First-principles data

[optB86b-vdW on r2SCAN geometries] nickel monoaluminide (Pm-3m), Pt impurity, chemical potentials bounded by the elemental phases or spontaneous vacancy formation, competing compounds not considered (remark: the same calculation in r2SCAN missed its lab check): Q (V_Ni mechanism, equilibrium, Ni-rich, from the most stable site) = 3.88 eV, activation energy for Ni-vacancy-mediated diffusion at equilibrium under Al-rich conditions, referenced to the most stable site = 2.65 eV